Calculated properties

According to r2SCAN meta-GGA, Cu₂InF₈ [I422, No. 97] has an imaginary part of the dielectric constant due to interband transitions at 0.5 eV of 0.16, an imaginary part of the dielectric constant due to interband transitions at 0.75 eV of 0.00, an imaginary part of the dielectric constant due to interband transitions at 1 eV of 0.04, an imaginary part of the dielectric constant due to interband transitions at 1.25 eV of 0.55, an imaginary part of the dielectric constant due to interband transitions at 1.5 eV of 0.57 and an imaginary part of the dielectric constant due to interband transitions at 2 eV of 0.42.